DFT results

NiCp(NO) adsorbed on Al/Ni-terminated NiAl(110) precovered with 6.4 CH3 per nm², simulation cell of 0.94 nm² in the surface plane | rev-vdW-DF2 | r_max(Ni–C), adsorbate-internal bonds 2.23 Å | r_max(C–C), adsorbate-internal bonds 1.44 Å | Ni–N bond distance in the adsorbate 1.83 Å | N–O bond distance in the adsorbate 1.48 Å